Simulation summary

## a single Bi adatom at a B step (with a triangular microfacet) of Zn(0001)
DFT (PBEsol) results
remark: the same calculation in r2SCAN+rVV10 missed its lab check on metal adatoms; the adatom is metastable, as it's lower once it enters or rearranges the surface
step-foot adsorption energy, E_ads = E(slab+atom) − E(slab) − E(atom): -3.072 eV

## pristine Co(0001), surface Co atom (bonded to 9 Co, and to As of the adsorbate; 0.1 Å above the adsorbate-free surface's top heavy atom) beside intact adsorbed AsH3, adsorbate coverage of 1.19 per nm²
r2SCAN ΔSCF on r2SCAN+rVV10 geometries results
remark: its lab check passed, but had no case like this; at best metastable, as a reacted form is lower; about the mean of a spin-split line
XPS chemical shift of Co 2p3/2 from the substrate component: -0.03 eV
initial-state contribution to the Co 2p3/2 core-level shift relative to the substrate peak: -0.22 eV
final-state relaxation term in BE(Co 2p3/2) − BE(substrate Co 2p3/2): 0.19 eV

## a-InZnO (In:Zn = 1:5), mean spectrum of 8 random O atoms, pristine, quenched model 4, 1 eV broadening, energies calibrated against the measured ZnO peak
r2SCAN with half a core hole results
remark: such values missed their lab check; a learned potential made the glass
O K-edge absorption threshold (taken at a cross-section of 0.25 Mb): 531.59 eV
centroid energy of the O K-edge absorption spectrum between 528 and 548 eV: 538.88 eV
photon energy of the 1st of 2 absorption maxima at the oxygen K edge: 535.2 eV
energy position of oxygen K-edge XANES peak 2 of 2: 538.2 eV

## reaction Cu(P(CH3)3)(Cp)* → Cu(P(CH3)3)* + (Cp)* on Al-terminated θ-CuAl2(001) precovered with 6.6 CH3 per nm², slab cell with a surface area of 1.83 nm²
rev-vdW-DF2 results
remark: this method missed its lab check on clean surfaces' barriers; the surface itself rearranges; the saddle has no imaginary mode on a rigid slab; the layer rearranges into a higher form than its reference, and a lower one may exist
activation energy from the adsorbed reactant: 0.51 eV

## zincite (zinc oxide), Ag on the Zn site adjacent to N on the O site (Ag_Zn–N_O), lowest-energy configuration for each charge state
HSE06 hybrid DFT results
remark: not checked against measurements
defect level E(0/-1) − Ev, hydrostatic strain with ΔV/V₀ = -1.5%: 1.292 eV
defect level E(0/-1) − Ev, hydrostatic strain with ΔV/V₀ = +1.5%: 1.290 eV
(0/-1) charge transition level above the VBM at -2% biaxial strain in the (001) plane: 1.319 eV
(0/-1) charge transition level above the VBM at +2% biaxial strain in the (001) plane: 1.283 eV
thermodynamic transition level (0/-1) relative to the valence band maximum, uniaxial stress along [100] giving -1% strain, energetically preferred orientation: 1.293 eV
thermodynamic transition level (0/-1) relative to the valence band maximum, uniaxial stress along [100] giving +1% strain, energetically preferred orientation: 1.288 eV

## monoclinic hafnium oxide [P2_1/c], Al on the Hf site adjacent to Si on the Hf site (Al_Hf–Si_Hf), charge 0, spin 1/2, about C1 symmetry, nucleus: Hf with 7 O at 2.02 to 2.29 Å, 2.15 Å from the atom with the most spin
PBEsol on HSE06 geometries results
remark: a lower, rearranged state exists; the isotropic part lacks core polarization
isotropic component of the ¹⁷⁷Hf hyperfine tensor: -9.96 MHz
dipolar ¹⁷⁷Hf hyperfine coupling constant T (A∥ = a_iso + 2T): 1.33 MHz

## Zn-precovered Ru(0001) (15.7 Zn per nm²) with adsorbed RuOF4, slab cell with a surface area of 1.02 nm²
r2SCAN+rVV10//rev-vdW-DF2 results
remark: the same calculation in rev-vdW-DF2 missed its lab check on clean surfaces; an adsorbed state may be short-lived
adsorption energy (negative values indicate binding): -3.72 eV

## solid Mg(tmeda)(hfac)2, molecular crystal in the C2/c structure, primitive cell of 2 formula units
r2SCAN+rVV10//rev-vdW-DF2 results
remark: the same calculation in rev-vdW-DF2 missed its lab check on differences between like compounds
ΔH_subl at T = 298 K: 135.0 kJ/mol

## the first intermediate in the aqueous cleavage of the Si-Si bond of Si(SiH3)F2-SiH3 (a cluster model of silicon) by HF2⁻, 6 further explicit waters, etchant at 1 mol/L, associative path; at this point: adduct
B3LYP-D4/C-PCM results
Si–Si(leaving group) distance: 2.353 angstrom

## chlorine interstitial in an amorphous Al2O3 capacitor stack with Ru(0001) electrodes, interface 1, 2.0 Å from the electrode's surface plane, 10.5×10¹³ /cm²
LAK results
remark: one site in one model
electron transfer to the electrode from the defect (QTAIM/Bader), number of electrons: -0.50
Bader effective charge of the Cl atom (negative = electrons gained): -0.58 e

## Ni2Al3 [P-3m1], interstitial I, most stable site, I taken from I2 gas
PBEsol on rescaled r2SCAN geometries results
remark: not checked against measurements; the lowest interstitial has a host atom off its site, which may take a high barrier to reach; in the undisturbed crystal it would dissolve less, bind to vacancies much more strongly and perhaps move faster
solution energy E_sol excluding zero-point energy: 3.73 eV
solution energy E_sol with r²SCAN ZPE: 3.76 eV

## vitreous La2Si2O7, reaction La-O + H2 → La-H + H-O of one molecule with one La-O bond, at the saddle point for a chosen 2.53 Å La–O bond whose attacked La is bonded to 8 O and whose leaving O is bonded to 4 La at 93°, 103° and 111° to it
r2SCAN+rVV10 results
remark: a learned potential made the glass; other bonds change too
imaginary frequency ωi of the unstable mode in an otherwise rigid glass: 315 1/cm
interatomic distance from the attacked La center to the leaving-group O: 2.66 angstrom
La(attacked)–H(attacking, from the molecule) distance: 2.24 angstrom
d(H_attacking–H_transferred): 2.23 angstrom
leaving O–transferred H separation: 0.98 angstrom

## shorted capacitor with a tetragonal BaTiO3 (001) ferroelectric layer (P4mm) on SrRuO3(001) with SrO termination and under Pt(001), 17 cation planes with TiO2 terminal layers, cubic perovskite SrRuO3 plus fcc Pt taking the film's in-plane lattice constant, abrupt single-domain, P down, numbering from the interface with negative polarization bound charge
r2SCAN+rVV10 results
remark: not checked against measurements
DOS at the Fermi level in cation layer 1: 0.093 per eV per cation
DOS at the Fermi level in cation layer 2: 0.0086 per eV per cation
DOS at the Fermi level in cation layer 3: 0.0072 per eV per cation
DOS at the Fermi level in cation layer 4: 0.00018 per eV per cation
DOS at the Fermi level in cation layer 5: 0.00036 per eV per cation
DOS at the Fermi level in cation layer 6: 5.2e-06 per eV per cation

## a-InZnO (In:Zn = 1:3), Zn atom (bonded to 4 O; 3.58 Å from the defect) at an O vacancy (charge +2; the missing O was bonded to 2 In and 2 Zn; nearest metals Zn at 2.1 Å, Zn at 2.5 Å, In at 2.5 Å, Zn at 2.9 Å and In at 2.9 Å)
r2SCAN meta-GGA results
remark: such values missed their lab check; a learned potential made the glass; includes a lasting rearrangement of the glass
nuclear quadrupole coupling constant C_Q of ⁶⁷Zn: 10.3 MHz
electric field gradient asymmetry parameter: 0.78

## a-GaZnO (Ga:Zn = 1:2), O atom (bonded to 4 Zn at 1.92 to 2.11 Å), defect-free, melt-quenched sample 7
r2SCAN with semicore states results
remark: such values missed their lab check; a learned potential made the glass
¹⁷O QCC (C_Q): 1.71 MHz

## amorphous In-Ga-Zn oxide (In:Ga:Zn = 1:1:4), Zn atom (bonded to 5 O at 1.95 to 2.32 Å), defect-free, quenched sample 5
r2SCAN with semicore states results
remark: such values missed their lab check; a learned potential made the glass
nuclear quadrupole coupling constant C_Q of ⁶⁷Zn: -21.8 MHz